First-principles data

| Compound | Space group | System | Method | Remark | Surface energy γ [J/m²] |
|---|---|---|---|---|---|
| Bi4 S5 Se1 | C2/m, monoclinic | (010) facet, t_film = 4.0 Å | MS1 | doubtful: it includes the strain energy of another functional's geometry | 0.2 |
| Ag3Cu2 | I4/mmm | (110) surface, 4.0 Å film | LDA | doubtful: it includes the strain energy of another functional's geometry | 1.5 |
| Au4 Cu1 Mg2 Sn1 | R-3m, rhombohedral | (10-10) facet, t_film = 6.6 Å | PBEsol | - | 1.0 |
| Sb1 Sc1 Sr1 | P4/nmm, tetragonal | (100) facet, t_film = 9.0 Å | PET-OMat-S (machine-learned potential) | - | 0.6 |
| MgCd3SSe3 | Cm | (010) surface, 8.5 Å film | HSE06 | - | 0.3 |
| In2BSb3 | I-4m2 | (100) surface, 4.2 Å film | r2SCAN | - | 0.4 |
| Pd2Au | C2/c | (001) surface, 6.9 Å film | r2SCAN | - | 1.2 |
| I5 K3 Na2 | Immm, orthorhombic | (010) facet, t_film = 13.7 Å | r²SCAN+D3(BJ)-ATM | - | 0.2 |
| Mg2 Pd8 Pt3 | P-1, triclinic | (010) facet, t_film = 17.7 Å | rev-vdW-DF2 | doubtful: it includes the strain energy of another functional's geometry | 1.9 |
| Au1 Rb3 Sn4 | Pmmn, orthorhombic | (100) facet, t_film = 10.6 Å | LDA | doubtful: it includes the strain energy of another functional's geometry | 0.3 |
| Al2 In1 Pd8 | C2/m, monoclinic | (100) facet, t_film = 6.4 Å | PET-OMat-S (machine-learned potential) | - | 1.5 |
| FeCo2Pt | P4mm | (110) surface, 7.4 Å film | HSE06 | doubtful: it includes the strain energy of another functional's geometry | 1.9 |
| Zr3NbBi | C2/m | (100) surface, 10.9 Å film | OFR2 | doubtful: it includes the strain energy of another functional's geometry | 1.7 |
| SrRuIrGa2 | I-4m2 | (100) surface, 6.4 Å film | HSE06 | doubtful: it includes the strain energy of another functional's geometry | 1.6 |
| Ga1 O1 Zr3 | Cmcm, orthorhombic | (100) facet, t_film = 5.2 Å | HSE06 | doubtful: it includes the strain energy of another functional's geometry | 1.9 |
| C3 Mg2 | C2/m, monoclinic | (010) facet, t_film = 11.6 Å | HSE03 | doubtful: it includes the strain energy of another functional's geometry | 0.7 |
| Ca2 Cr3 O8 | C2/m, monoclinic | (110) facet, t_film = 15.3 Å | HSE06 | doubtful: it includes the strain energy of another functional's geometry | 0.9 |
| Ba2 Mg1 Sr1 | P4/mmm, tetragonal | (110) facet, t_film = 18.3 Å | LDA | doubtful: it includes the strain energy of another functional's geometry | 0.4 |
| F1 Mg2 N1 | I41/amd, tetragonal | (110) facet, t_film = 4.4 Å | HSE06 | - | 2.5 |
| Cd1 Cl4 K2 | C2/m, monoclinic | (100) facet, t_film = 11.5 Å | HSE06 | - | 0.2 |
| As1 Au1 Te1 | C2/m, monoclinic | (100) facet, t_film = 17.7 Å | r²SCAN+rVV10 | doubtful: it includes the strain energy of another functional's geometry | 0.4 |
| Pd1 S2 V1 | P-6m2, hexagonal | (11-20) facet, t_film = 7.7 Å | PET-OMAD-S (machine-learned potential) | - | 1.2 |
| Ba2AuO2I | R-3m | (11-20) surface, 4.3 Å film | r2SCAN | - | 0.4 |
| Au1 Ca5 Pd4 | P4/mmm, tetragonal | (110) facet, t_film = 9.9 Å | HISS | doubtful: it includes the strain energy of another functional's geometry | 0.7 |